First-principles data

Compound & Space group & System & Functional & a-axis length [Å] & Lattice parameter c [Å] & ⟨d⟩ from the doped site to its 12 NNs [Å] & per-atom volume change ΔV/V$_{0}$ [%] \\
\hline
MnAl & P4/mmm & Ga substituting for Al, 10% Ga & GGA-PBEsol & 2.721 & 3.441 & 2.628 & -0.066 \\